Computed values

With OFR2, we obtain for Ge1 Rh2 Ti1 in I4/mmm a density of states within about 0.4 eV of the Fermi level of 0.464 states/eV per atom.
With HISS+SOC, we obtain for Al2 Mn3 Ti6 Tl1 in Cmmm (at the lattice parameters of Ti₆Mn₃TlIn₂) a density of states within about 0.4 eV of the Fermi level of 0.327 states/eV per atom.
Calculations on Au2 Cu2 Sc1 Sn1 in Imm2 with GAM yield a density of states within about 0.4 eV of the Fermi level of 0.606 states/eV per atom.
Calculations on C6 Ta5 Zr1 in P3̄m1 with r2SCAN meta-GGA yield a density of states within about 0.4 eV of the Fermi level of 0.285 states/eV per atom.
With BEEF-vdW, we obtain for Pd1 Pt2 Sc1 in P4/mmm a density of states within about 0.4 eV of the Fermi level of 0.733 states/eV per atom.
Calculations on Ga1 Ge2 In2 Sc1 Te6 in C2 with DFT-LDA yield a density of states within about 0.4 eV of the Fermi level of 0.323 states/eV per atom.
With HSE06 hybrid DFT, we obtain for Ca1 La1 Mg2 in Immm a density of states within about 0.4 eV of the Fermi level of 0.691 states/eV per atom.
Calculations on Bi4 S3 in R3̄m with r2SCAN meta-GGA yield a density of states within about 0.4 eV of the Fermi level of 0.139 states/eV per atom.
Calculations on Nb1 Ru6 Si4 W1 in I4/mmm (ε_[001] = +0.5%, uniaxial) with HISS yield a density of states within about 0.4 eV of the Fermi level of 0.320 states/eV per atom.
With rev-vdW-DF2, we obtain for LuScHfC2 in Imm2 a density of states within about 0.4 eV of the Fermi level of 0.432 states/eV per atom and an energy of mixing from Sc2HfC2 and Lu2HfC2 in the Immm structure of 7.527 meV/atom.
Calculations on Mo3 S5 Se3 Ti1 in P3m1 with r²SCAN+rVV10 yield a density of states within about 0.4 eV of the Fermi level of 0.452 states/eV per atom, a shear modulus (Hill average) of 34.79 GPa, a Young's modulus (Hill average) of 84.00 GPa, an elastic constant C11 of 164.0 GPa, an elastic constant C12 of 16.96 GPa and an elastic constant C13 of 19.06 GPa.
With r²SCAN+SOC, we obtain for ordered WSi₁.₇₅Ge₀.₂₅ in Imm2 a density of states within about 0.4 eV of the Fermi level of 0.114 states/eV per atom and an energy of mixing from WSi2 and WGe2 in the I4/mmm structure of 11.16 meV/atom.
With SOGGA11, we obtain for Mn2 Mo1 Pt1 in C2/m a density of states within about 0.4 eV of the Fermi level of 1.004 states/eV per atom, a spin polarisation near the Fermi level of -14.85 % and a largest spin moment on one atom of 0.950 μB.
With LDA (VWN), we obtain for As1 Hf1 Mg1 P1 in P2/m a density of states within about 0.4 eV of the Fermi level of 0.197 states/eV per atom.
Calculations on Au1 Pt2 in Fmmm with DFT (PBEsol) yield a density of states within about 0.4 eV of the Fermi level of 1.117 states/eV per atom and a highest zone-centre vibration of the computed cell of 183.8 cm⁻¹.
Calculations on Ba6 Ga1 In1 O10 in I4̄2m ((001) in-plane biaxial strain of +3%) with OFR2 yield a density of states within about 0.4 eV of the Fermi level of 1.140 states/eV per atom.
With optB88-vdW, we obtain for Ag2 Ba1 in P6/mmm a density of states within about 0.4 eV of the Fermi level of 0.430 states/eV per atom.
Calculations on Au1 Nb1 Ta2 in P4/mmm with LDA (VWN) yield a density of states within about 0.4 eV of the Fermi level of 0.878 states/eV per atom.
With SOGGA11, we obtain for ordered MoS₀.₅Se₁.₅ in P3̄m1 (at the lattice parameters of Ti₂SSe₃) a density of states within about 0.4 eV of the Fermi level of 0.671 states/eV per atom.
With vdW-DF3-opt1, we obtain for PdAg in Pmma a density of states within about 0.4 eV of the Fermi level of 0.633 states/eV per atom.
Calculations on Te1 Zr1 in P4/nmm with DFT (PBEsol) yield a density of states within about 0.4 eV of the Fermi level of 0.531 states/eV per atom and a highest zone-centre vibration of the computed cell of 208.3 cm⁻¹.
Calculations on Mn3 Si2 W3 in R32 with DFT (PBEsol) yield a density of states within about 0.4 eV of the Fermi level of 0.846 states/eV per atom, a shear modulus (Hill average) of 126.8 GPa, a Young's modulus (Hill average) of 331.4 GPa, a highest zone-centre vibration of the computed cell of 357.1 cm⁻¹, an energy of mixing from Mn3Si and W3Si in the Pm-3n structure of 6.586 meV/atom and a Poisson's ratio (Hill average) of 0.307.
With DFT (PBEsol), we obtain for Co5Si in Amm2 (remark: doubtful: it relaxed to a cell whose proportions differ from the given one's by over 8%) a density of states within about 0.4 eV of the Fermi level of 1.218 states/eV per atom, a spin polarisation near the Fermi level of -44.96 % and a largest spin moment on one atom of 1.325 μB.
Calculations on Au1 Mn3 N1 in P4̄m2 with HSE06 hybrid DFT yield a density of states within about 0.4 eV of the Fermi level of 0.272 states/eV per atom and a largest spin moment on one atom of 3.964 μB.